amorphous InGaZnO4 quenched at 3 K/ps, O atom (bonded to 1 In and 2 Zn; to 2 In and 2 Zn without the defect; 3.02 Å from the defect) at interstitial H (charge -1; as H on metal; nearest metals Ga at 1.6 Å, Zn at 2.0 Å, Ga at 2.7 Å, Ga at 2.8 Å and Zn at 3.0 Å)
functional: LAK on r2SCAN geometries
remark: such values missed their lab check; a learned potential made the glass; usually not the lowest form at this charge
¹⁷O quadrupolar coupling constant C_Q: 3.98 MHz